SrBrCl (Pnma) / r2SCAN+rVV10 / density 4.15 g/cm³ / energy above competing phases -27 meV/atom / cohesive energy 4.29 eV/atom
K2CdP2O7 (P-421m) / r²SCAN / density 3.17 g/cm³ / energy above competing phases 19 meV/atom / cohesive energy 4.77 eV/atom
CaRhF₅ (C2/c) / r²SCAN / density 3.82 g/cm³ / energy above competing phases 33 meV/atom / cohesive energy 4.52 eV/atom
Sc₄Al₈H (Amm2) / r²SCAN / density 3.03 g/cm³ / cohesive energy 4.10 eV/atom / states at Fermi level 0.462 per eV per atom
zirconium nitride fluoride (R3̄m) / vdW-DF3-opt2 / density 5.84 g/cm³ / energy above competing phases 34 meV/atom
protactinium carbide (Pmm2) / r2SCAN+rVV10 / density 11.06 g/cm³ / energy above competing phases 310 meV/atom / cohesive energy 7.56 eV/atom / states at Fermi level 0.79 per eV per atom
elpasolite Cs₂NaSbCl₆ / r2SCAN+rVV10 / density 3.40 g/cm³ / energy above competing phases -4 meV/atom / cohesive energy 3.20 eV/atom
YAsO₃ (P1̄) / r2SCAN+rVV10 / density 4.76 g/cm³ / cohesive energy 5.86 eV/atom
Gd₂Pt (Pnma) / r²SCAN / density 10.97 g/cm³ / energy above competing phases 10 meV/atom / cohesive energy 5.49 eV/atom / states at Fermi level 0.85 per eV per atom
LiPtBi (P4/nmm) / r2SCAN+rVV10 / density 12.10 g/cm³ / cohesive energy 3.86 eV/atom / states at Fermi level 0.383 per eV per atom
Pt₂AgSn₂ (P3̄m1) / r²SCAN / density 12.26 g/cm³ / cohesive energy 4.55 eV/atom / states at Fermi level 0.254 per eV per atom
SmSF (Amm2) / r²SCAN / density 6.40 g/cm³ / energy above competing phases 19 meV/atom [experiment: SmSF (tetragonal PbFCl type, P4/nmm): density 6.49 g/cm³ (X-ray density)]
trilithium tantalate (P2/c) / r²SCAN / density 5.93 g/cm³ / energy above competing phases -25 meV/atom / cohesive energy 5.72 eV/atom
Zr₂Pb (I4/mmm) / r²SCAN / density 9.16 g/cm³ / energy above competing phases 23 meV/atom / cohesive energy 5.04 eV/atom / states at Fermi level 0.77 per eV per atom
LaYCu4H (P-6m2) / r²SCAN / density 6.71 g/cm³ / cohesive energy 3.92 eV/atom / states at Fermi level 0.567 per eV per atom
La₃Ni₄B₄C₃ (I4/mmm) / r²SCAN / density 6.72 g/cm³ / energy above competing phases 41 meV/atom / cohesive energy 6.00 eV/atom / states at Fermi level 0.34 per eV per atom
rubidium orthosilicate (P4₂/nmc) / r²SCAN / density 4.16 g/cm³ / energy above competing phases 29 meV/atom / cohesive energy 4.23 eV/atom
CaVO₃(OH) (P1) / r²SCAN / density 3.07 g/cm³ / energy above competing phases 17 meV/atom / cohesive energy 5.50 eV/atom
CaLa₃H₁₁ (Pm3̄m) / r²SCAN / density 4.49 g/cm³ / energy above competing phases 23 meV/atom / cohesive energy 3.30 eV/atom
ordered Ga₀.₅Al₁.₅O₃ (R3) / r²SCAN / density 4.67 g/cm³ / energy above competing phases 10 meV/atom / cohesive energy 6.05 eV/atom
WC-type tantalum(III) nitride / r2SCAN+rVV10 / density 15.12 g/cm³ / energy above competing phases 12 meV/atom / cohesive energy 7.99 eV/atom / states at Fermi level 0.03 per eV per atom [experiment: TaN (hexagonal, P-62m): cohesive energy 7.8 eV per atom (atomization enthalpy at 298 K, thermochemical cycle); TaN (phase not stated): density 14.1 g/cm³ (X-ray density)]
KSrSb (P6₃/mmc) / r2SCAN+rVV10 / density 3.97 g/cm³ / energy above competing phases -46 meV/atom / cohesive energy 2.88 eV/atom
K2CuP (Cmcm) / r2SCAN+rVV10 / density 2.83 g/cm³ / energy above competing phases -30 meV/atom / cohesive energy 2.82 eV/atom
LiMg8ScO10 (Cmmm) / r²SCAN / density 3.59 g/cm³ / cohesive energy 5.40 eV/atom